Simulation summary

Q: What does r2SCAN-D4//ωB97X-D3(BJ) give for Cl-atom loss on electron ionization of gaseous MoF3Cl (products: MoF3⁺ + Cl + 2 e⁻) (remark: not checked against measurements)?
A: The thermodynamic threshold energy at 0 K is 12.84 eV.

Task: estimate the optB88-vdW//rev-vdW-DF2 result for the CH2CH + O → C2H2 + OH reaction with all species adsorbed on Ni(111) (remark: the same calculation in rev-vdW-DF2 missed its lab check).
Answer: reaction barrier referenced to the separately adsorbed reactants 1.08 eV

Task: estimate the r2SCAN+rVV10 result for a polar o-phase (Pca21) ZrO2 (101) film with 8 layers of metal ions and vacuum on both sides (polar axis c, at +3% biaxial strain, with 1 × (OH⁻ added on the positive face and H⁺ added on the negative face) per 39 Å² cell) (remark: not checked against measurements).
Answer: d_1,2 (cation layers numbered from the P+ surface) 1.337 Å, d_2,3 (cation layers numbered from the P+ surface) 1.980 Å, d_3,4 (cation layers numbered from the P+ surface) 1.722 Å, d_4,5 (cation layers numbered from the P+ surface) 1.824 Å, d_5,6 (cation layers numbered from the P+ surface) 1.738 Å and d_6,7 (cation layers numbered from the P+ surface) 1.898 Å

Task: estimate the optB88-vdW//rev-vdW-DF2 result for Al(N(CH3)2)2(Me-amd)(ad) → Al(N(CH3)2)(Me-amd)(ad) + N(CH3)2(ad) (IrAl(110) slab, Al/Ir termination) (Me-amd: N,N'-dimethylacetamidinate) (remark: the same calculation in rev-vdW-DF2 missed its lab check).
Answer: energy barrier for the surface reaction from the adsorbed initial state 1.02 eV and E_TS relative to the gas-phase reactant -2.00 eV

Task: estimate the B2GP-PLYP-D3(BJ)//ωB97X-D3(BJ) result for dissociative electron attachment to gas-phase CH2FCF2 forming CH2F⁻ and CF2 (parent molecule: 1,1,2-trifluoroethyl radical) (remark: not checked against measurements).
Answer: thermodynamic threshold energy at 0 K 2.35 eV

Task: estimate the r2SCAN meta-GGA result for an O atom (bonded to 3 In and 1 Zn; 3.40 Å from the defect) at interstitial H (charge -1; as a hydroxyl; nearest metals In at 2.5 Å, Ga at 2.6 Å, Ga at 2.7 Å, In at 2.8 Å and Ga at 2.9 Å) in amorphous InGaZnO4 (remark: such values missed their lab check; a learned potential made the glass; metals trap two of the electrons, and in HSE06 such forms are almost never as stable as charge +1).
Answer: ¹⁷O QCC (C_Q) 2.95 MHz and quadrupole asymmetry parameter η 0.47

Task: estimate the HISS result for an undercoordinated Si atom with three C neighbours near the interface of 4H-SiC/SiO2 on the polar faces of the 4H-SiC (0.8 Å into the 4H-SiC from interface 1, the Si face, (0001), of 4H-SiC against SiO2, total charge 0, reaction: Si• + NH3 → Si-NH2 + H) (remark: one path at one site in one model; an end point may not be fully relaxed; the path dips below its start; not checked against measurements).
Answer: reaction energy 1.88 eV

Task: estimate the transition-state theory on ωB97M-V//r2SCAN+rVV10 result for the reaction O-[C3H9Si]* + MoO2Cl2 → O-MoOCl2(O[C3H9Si])* at a full inhibitor layer of (dimethylamino)trimethylsilane (bound by SiMe3(NMe2) + H* → SiC3H9* + C2H7N; 2.8 per nm²) on amorphous SiO2 with 4.1×10¹⁴ OH/cm² (1.45 nm² cell, gas at 10 Pa) (remark: not checked against measurements; an unconfirmed saddle; one patch of a glass that a learned potential made; the slab has a lower form; with estimated vibrations).
Answer: lg(k/s⁻¹) for the reaction starting from the adsorbed state, 400 °C 1.1

Task: estimate the HSE06 on r2SCAN geometries result for an O atom (bonded to 1 In and 2 Zn; to 1 In and 3 Zn without the defect; 3.32 Å from the defect) at an O vacancy (charge +2; the missing O was bonded to 1 In, 1 Ga and 1 Zn; nearest metals Zn at 2.0 Å, Ga at 2.5 Å, In at 2.5 Å, Zn at 3.2 Å and Ga at 3.6 Å) in non-crystalline In–Ga–Zn oxide with [In]:[Ga]:[Zn] = 4:2:3 (remark: such values missed their lab check; a learned potential made the glass; the sign means little, as η is near 1).
Answer: ¹⁷O QCC (C_Q) 3.82 MHz

Q: What does optB88-vdW//rev-vdW-DF2 give for the loss of one H atom from adsorbed CH3C(CH)CHC(CH)CH3 to the Ru(10-15) surface, leaving CH3C(C)CHC(CH)CH3* and H* (remark: the same calculation in rev-vdW-DF2 missed its lab check)?
A: The energy barrier for the surface reaction from the adsorbed initial state is 0.37 eV.

Task: estimate the ωB97M-V/SMD//B3LYP-D4 with 12 explicit outer waters result for aqueous-phase [Pt(C3H4N2)(H2O)3]2+ (square planar, singlet, ligand bound by 1 ring N, protonated at ring N; ligand, in any protonation state: imidazole).
Answer: total IAO charge of the explicit outer hydration shell 0.60 e

Task: estimate the r2SCAN meta-GGA result for Al at the coincidence interface of Rh(111) with β-Si3N4(0001) (substituting for Rh 0.9 Å from the interface plane, one solute atom per 1.56 nm², matched at 25:3 surface cells, rotated by 30°, Si3N4 strained by 2% and 2%) (remark: not checked against measurements; an idealized interface, with no sites tried inside the Si3N4).
Answer: ΔE_seg (bulk Rh substitutional reference, negative = exothermic segregation) -0.36 eV

Q: What does rev-vdW-DF2 give for the reaction C2H2* → 2 CH* on Rh(111) precovered with 6.0 CO per nm² (1.01 nm² cell) (remark: not checked against measurements)?
A: The reaction energy at infinite separation of the adsorbed species is -0.35 eV.

Q: What does ωB97X-D3(BJ) give for gaseous GeCl3(OMe) (name: trichloro(methoxy)germane)?
A: The shortest distance from the central germanium atom to a ligand chlorine atom is 2.102 Å, the max. central atom-ligand distance d(Ge-Cl) is 2.119 Å, the d(Ge–O) is 1.740 Å, the smallest Cl–Ge–Cl bond angle is 108 degrees, the maximum Cl-Ge-Cl angle is 110 degrees and the smallest angle between Ge–Cl and Ge–O bonds at the same Ge atom is 107 degrees.

Q: What does RPBE ΔSCF on r2SCAN+rVV10 geometries give for an Al atom (bonded to 3 Cl, and to O of the surface) of intact adsorbed AlCl3 on (111) surface of iridium with 25% of its fcc hollows occupied by oxygen in a 2×2 superstructure (coverage 0.98 per nm²) (remark: not checked against measurements)?
A: The Al 2p3/2 binding energy shift relative to Al bonded to 3 Cl in gas-phase AlCl3, with the work function of the adsorbate-free surface added is -2.85 eV.

Q: What does harmonic transition-state theory on optB88-vdW//rev-vdW-DF2 give for the reaction SiCl3F* → SiCl3* + F* on Si-terminated tetragonal MoSi2(112) (remark: the same calculation in rev-vdW-DF2 missed its lab check on barriers)?
A: The log10 k_fwd (s⁻¹) at 200 °C is 0.7, the log10 k_fwd (s⁻¹) at 300 °C is 2.7, the log10 k_fwd (s⁻¹) at 400 °C is 4.1, the common logarithm of the rate constant of the back reaction in s⁻¹ per site, at 300 °C and unit coverages is -7.8 and the log10 of the reactive sticking probability at 300 °C is -9.5.